cubic silicon carbide (space group F-43m), substitutional Cu on the Si site at the Si-core 90° Shockley partial, Burgers vector 1/6⟨112⟩, line along ⟨110⟩, glide plane (111), core structure: glide set, with the double-period reconstruction, one defect per 12.3 Å of line
functional: HSE06 on r²SCAN geometries
remark: the same calculation in r2SCAN missed its lab check in Si
defect–dislocation interaction energy, attraction counted as positive, Fermi energy 0.64 eV above the valence band edge: 3.22 eV
defect–dislocation interaction energy, attraction counted as positive, Fermi energy 2.23 eV above the valence band edge: 2.33 eV